{"compound": "(CH3)2NNH2 adsorbed on N-terminated ε-TaN(10-11)", "method": "rev-vdW-DF2", "remark": "this method missed its lab check on binding energies", "G_ads (harmonic), 10 Pa, 200 °C [eV]": -0.66, "G_ads (harmonic), 10 Pa, 300 °C [eV]": -0.39, "G_ads (harmonic), 10 Pa, 400 °C [eV]": -0.11}
{"compound": "Co(CO)₃(NO) on Co(0001)", "method": "optB88-vdW//rev-vdW-DF2", "remark": "the same calculation in rev-vdW-DF2 missed its lab check on binding energies; a ligand is bound by another atom than usual; some starts fell apart, so it may be short-lived", "G_ads (harmonic), 10 Pa, 200 °C [eV]": -1.27, "G_ads (harmonic), 10 Pa, 300 °C [eV]": -0.95, "G_ads (harmonic), 10 Pa, 400 °C [eV]": -0.64}
{"compound": "WOI₄ on Si-terminated tetragonal WSi₂(112)", "method": "r2SCAN+rVV10//rev-vdW-DF2", "remark": "the same calculation in rev-vdW-DF2 missed its lab check on binding energies; the surface itself rearranges; some starts fell apart, so it may be short-lived", "G_ads (harmonic), 10 Pa, 200 °C [eV]": -2.64, "G_ads (harmonic), 10 Pa, 300 °C [eV]": -2.35, "G_ads (harmonic), 10 Pa, 400 °C [eV]": -2.06}
{"compound": "CH₃Br adsorbate on the Si termination of TiSi(210) (axis convention b < c < a)", "method": "RPBE//rev-vdW-DF2", "remark": "the same calculation in rev-vdW-DF2 missed its lab check on binding energies", "G_ads (harmonic), 10 Pa, 200 °C [eV]": 0.90, "G_ads (harmonic), 10 Pa, 300 °C [eV]": 1.12, "G_ads (harmonic), 10 Pa, 400 °C [eV]": 1.34}